Calculated properties

When the band of the Si-O stretch of OH bonded to Si (mixed with the motion of the slab's own bonds; 3 modes per cell) at the reacting site after the step Y-O-H* + HfCl4 → Y-O-HfCl3* + HCl (earlier: YCp3 binds at O-H and loses Cp as CpH, then H2O replaces the grafted group's Cp with OH, releasing CpH (twice)) on hydroxylated α-cristobalite SiO2(101) (single silanols, 4.9 OH/nm²) (lateral cell size 1.6 nm²) is calculated with rev-vdW-DF2 (remark: such values missed their lab check in r2SCAN+rVV10; one OH had gained or lost an atom beforehand, which the equation doesn't show; the product may have lower forms), the mean harmonic wavenumber weighted by IR intensity is 884 1/cm.